Computed values

r2SCAN with HSE06 band edges predicts that Ir_Si in zinc-blende GeSi has a max. stable charge state q of 1 e and a lowest stable charge state q of -1 e.
B2GP-PLYP-D3(BJ)//ωB97X-D3(BJ) predicts that the gas-phase dissociation GeMe3(OH) → GeMe3 + OH (remark: not checked against measurements) has an energy required to break the bond at T = 0 K of 4.56 eV.
DFT-r2SCAN gives wurtzite AlN with Sc on 20.8% of the cation sites (stress-free, one quasi-random Al38Sc10N48 cell, single domain) an e33 of 1.99 C m⁻², an e31 of -0.67 C m⁻², an e15 of -0.28 C m⁻² and an e31,f of -1.57 C m⁻².
PBEsol ΔSCF on HSE06 geometries predicts that an O atom (bonded to 1 Si at 1.64 Å and 2 Al at 1.87 to 1.92 Å; 0.5 Å into the amorphous SiO2 from the SiO2/Al2O3 interface nearest the channel's lower face) in a stack of (001) silicon with Al2O3 over an interlayer of SiO2 (remark: atoms' shifts narrowly missed their lab check; one small model of the interface) has an O 1s binding energy minus its mean inside the amorphous SiO2 on the top side of the channel of 0.18 eV, an O 1s initial-state shift with respect to the average binding energy in the interior of the amorphous SiO2 on top of the channel of 0.33 eV and a final-state (FS) part of the oxygen 1s photoemission shift, measured from the average line inside the amorphous SiO2 atop the channel of -0.15 eV.
DFT-r2SCAN gives Mo2CoB2 in Immm (remark: not checked against measurements) a squared Drude plasma frequency (ħω_p)² along a of 17.2 eV², a (ħω_p,b)² of 23.2 eV² and a squared Drude plasma frequency (ħω_p)² along c of 13.6 eV².
r2SCAN+rVV10 predicts that HfCp(NMe2)3 adsorbed on bare Rh(111) (intact molecule, surface coverage 1.01 nm^-2) has a net Bader charge of the adsorbate of 0.23 e and a change in surface work function due to the adsorbate of -1.99 eV.
r2SCAN+rVV10 gives the reaction RuO4 → RuO3* + O* at a full inhibitor layer of C6H6 (bound by C6H6 → C6H6*; 2.5 per nm²) on bare Ru(0001) (1.57 nm² cell) (remark: not checked against measurements; includes a rearrangement of the surface; the inhibitors move aside, over an unknown barrier) an E(adsorbed products) − E(separated reactants) of -4.75 eV.
r2SCAN+rVV10 gives one NO molecule in P2O5-SiO2 glass with an atomic ratio Si:P of 8:1 (model composition Si32P4O74) (bottleneck of one simulation box, ring composition Si12P1O13, nearest atom of the unperturbed glass 2.22 Å from the center, minimum guest–host separation r(O···O) = 2.51 Å) (remark: not checked against measurements; the glass is a bond-switching model; the search can miss sites where the gas takes an electron or reacts) an activation energy for permeation, from the gas phase to the top of the easiest path through the glass of 0.54 eV, an E_a for diffusion (highest transition state on the easiest route through the glass vs. the most stable site) of 0.88 eV and a permeation-barrier zero-point correction ΔE_ZPE of 0.04 eV.
ωB97M-V//ωB97X-D3(BJ) gives the gas-phase ion-pair formation e⁻ + Al(SiMe3)Cl → AlCl⁻ + SiMe3⁺ + e⁻ (remark: not checked against measurements) a thermochemical threshold at 0 K of 6.99 eV.
optB88-vdW//PBE0-D3(BJ) gives the gas-phase reaction AlHCl2 → AlCl + HCl (remark: the same calculation in ωB97M-V missed its lab check) an enthalpy change for the reaction at 298 K of 202.8 kJ/mol.
ωB97M-V//ωB97X-D3(BJ) gives the product complex of the gas-phase silylation Ta(N(CH3)2)5 + SiH4 → Ta(N(CH3)2)4(SiH3) + HN(CH3)2 (singlet spin state) (remark: not checked against measurements) an enthalpy change from the free reactants at 298 K of 16.2 kJ/mol.
DFT-HSE06 predicts that Ti_Dy in bixbyite dysprosia (8a site, 6-fold coordinated by O, average neighbour distance 2.28 Å, with elemental reservoirs) (remark: a hybrid suits this metal reservoir poorly; the guest's 4f shell is frozen; not checked against measurements) has a defect formation energy at mid-gap of 0.61 eV, a favored charge state for the Fermi level at the gap center of 1 e, a charge-state +1 formation energy (E_F at the VB maximum) of -2.13 eV, a charge-state 0 formation energy (E_F at the VB maximum) of 1.59 eV and a charge-state -1 formation energy (E_F at the VB maximum) of 6.95 eV.
DFT (LDA) gives antipolar orthorhombic (Pbca) HfO2 with Y on 3.12% of the cation sites and Ta on 3.12% of the cation sites (stress-free, one quasi-random Hf30YTaO64 cell) (remark: not checked against measurements) a calculated E_g (counting any defect levels) of 3.79 eV.
RPBE predicts that atomic H adsorbed on bare NiSi(010), in the setting Pnma, whose b is the shortest axis (areal density of adsorbates: 0.89 nm⁻²) (remark: not checked against measurements; the thin slab distorts; the surface is metastable, as it has a lower form) has an adsorption energy E_ads (negative = exothermic) of -2.77 eV and an energy of adsorption from half an isolated H2 molecule of -0.48 eV.
DFT-HSE06 predicts that a vacancy of In in zinc-blende InP in F-43m (net spin 1 μB at charge 0 and 2 μB at charge -1, in a metastable form at charge 0) (remark: the same atoms are lower as another defect; may be a broken-symmetry spin state; the spin is unsure; from an extrapolated curve; such barriers missed their lab check, and real ones can be far lower) has a classical activation energy for hole capture at charge -1, from the CC diagram of 0.01 eV and a Marcus activation energy for hole capture by the defect in charge state -1 of 0.00 eV.
r2SCAN+rVV10 predicts that adsorbed GeCl4 on unpassivated Ge(100) with a p(2×2) buckled-dimer reconstruction (coverage 0.78 per nm², reacted: split into GeCl2 (on Ge) and 2 × Cl (on Ge), 2 Ge-Cl bonds opened) (remark: this method missed its lab check; other products may be lower) has a reactive chemisorption energy, gas-phase reference (negative = exothermic) of -3.10 eV.